First-principles data

ordered AlAs0.6Sb0.4 [Imm2, #44], under biaxial strain of +3% in the (001) plane, other dimensions fixed by r²SCAN -> ⟨dNN⟩ 2.545 Å, shortest Al–neighbor distance in the first coordination shell 2.511 Å, largest Al–ligand distance in the first coordination shell 2.724 Å